Simulation summary

At the PBEsol, for the best-conducting or the mean polarisation level, K2AgAu2 [Immm, orthorhombic] (wavelength: 633, thickness: 10) shows a lowest plasmon energy ħω_p (highest-conductivity or averaged polarization) of 6.43 eV.
According to r²SCAN+rVV10, for the best-conducting or the mean polarisation, SrZr2N3 [P-3m1, trigonal] has a lowest plasmon energy ħω_p (highest-conductivity or averaged polarization) of 1.78 eV.
At the PBEsol, for the best-conducting or the mean polarisation level, Ba3Bi4O12 [Im-3m, cubic] (wavelength: 633, thickness: 10) shows a lowest plasmon energy ħω_p (highest-conductivity or averaged polarization) of 1.46 eV.
At the r²SCAN, for the best-conducting or the mean polarisation level, Ag6Al7O12 [P-31m, trigonal] shows a lowest plasmon energy ħω_p (highest-conductivity or averaged polarization) of 1.64 eV.
According to r²SCAN, for the best-conducting or the mean polarisation, TiB4 [Immm, orthorhombic] (remark: above a zero of ε1 at 1.55 eV that is too damped to count) has a lowest plasmon energy ħω_p (highest-conductivity or averaged polarization) of 22.49 eV.
At the r²SCAN, for the best-conducting or the mean polarisation level, Hf8C4N3 [C2/m] (remark: above a zero of ε1 at 1.69 eV that is too damped to count) shows a lowest plasmon energy ħω_p (highest-conductivity or averaged polarization) of 21.24 eV.
At the r²SCAN, for the best-conducting or the mean polarisation level, SrLaC4 [C2/m, monoclinic] shows a lowest plasmon energy ħω_p (highest-conductivity or averaged polarization) of 2.14 eV.
According to r²SCAN+rVV10, for the best-conducting or the mean polarisation, Ho3AsSeS [C2/m, monoclinic] has a lowest plasmon energy ħω_p (highest-conductivity or averaged polarization) of 2.11 eV.